Formula, Space group, Theory, Tc (μ* = 0.10) [K], Tc (μ* = 0.16) [K]
Sr2PdPt3Al4, P-4m2, r2SCAN, 0.63, 0.13
NaZr2AsTe2, R-3m, PBEsol with spin–orbit coupling, 1.0, 0.21
YCu8In3, R3m, r2SCAN, 0.00, 0.00
MgTiRh, P4/nmm, r2SCAN, 0.00, 0.00
antiperovskite La3AlN, -, r2SCAN, 0.32, 0.00
Sc5Ge3, P63/mcm, r2SCAN, 0.00, 0.00
V7Ge, Pm-3, r2SCAN, 8.8, 4.4
SrAg2Si2, I4/mmm, r2SCAN, 0.00, 0.00
La2Ni2In, P4/mbm, r2SCAN, 3.5, 1.9
YbZn2Sb2, P-3m1, r2SCAN, 0.00, 0.00
Y4SiSe2S, P2/m, r2SCAN, 0.10, 0.00
Ti2Nb3Ru, P63/mmc, r2SCAN, 0.47, 0.00
La3Al, Pm-3m, r2SCAN, 17, 14
palladium silicide, I4/mmm, r2SCAN, 0.00, 0.00
HfTi7N8, Fm-3m, r2SCAN, 16, 9.8
BaIrAl2, Cmcm, PBEsol with spin–orbit coupling, 0.75, 0.14